Calculated properties

HSE06 on r2SCAN geometries gives an O atom (bonded to 2 In, 1 Ga and 1 Zn; 2.72 Å from the defect) at interstitial H (charge -1; as H on metal; nearest metals In at 1.8 Å, In at 1.9 Å, Ga at 2.9 Å, Ga at 3.0 Å and Ga at 3.1 Å) in a-In–Ga–Zn–O with cation ratio In:Ga:Zn = 3:2:1 (remark: such values missed their lab check; a learned potential made the glass; usually not the lowest form at this charge; includes a lasting rearrangement of the glass) a C_Q (e²qQ/h) of ¹⁷O of -2.66 MHz.
transition-state theory on RPBE with PBEsol's prefactor gives a single Ag adatom at an A step (with a square microfacet) of Zr(0001) (remark: the same calculation in r2SCAN+rVV10 missed its lab check on barriers; the program warned about an electronic state; the slab's magnetism may be an artefact) an edge-diffusion jump rate per path along the base of the step at 25 °C of 1.5e+08 s⁻¹, an edge-diffusion jump rate per path along the base of the step at 100 °C of 1.1e+09 s⁻¹, an edge-diffusion jump rate per path along the base of the step at 250 °C of 9.3e+09 s⁻¹ and an edge-diffusion jump rate per path along the base of the step at 400 °C of 3.1e+10 s⁻¹.
r2SCAN on r2SCAN+rVV10 geometries gives a C atom (bonded to 3 H and C; one of 6 alike) of intact adsorbed 2,2,6,6-tetramethyl-3,5-heptanedione (enol) on bare Cu(111) surface (θ = 0.67 nm⁻²) a Bader atomic charge q(C) in the electronic ground state of -0.07 e, a Bader charge on core-ionised C, counting the hole's positive charge of -1.11 e, an adsorbate Bader electron gain in the core-hole state (overstates charge transfer) of 0.34 and a range of initial-state C 1s core-level shifts among like atoms (max − min) of 0.42 eV.
TASK predicts that an O monovacancy near the interface of Al₂O₃-capped, Ga-terminated GaAs(001) (4.7 Å into the amorphous Al2O3 from interface 2, the lower cation-terminated (001) face of GaAs against Al2O3, at a site bonded to 4 Al) (remark: one site in one model; includes a wider rearrangement of the stack; not converged with the cell's size; a lower structure may be missing; the same calculation in HSE06 missed its lab check) has an effective U for charge state +1 of -1.01 eV.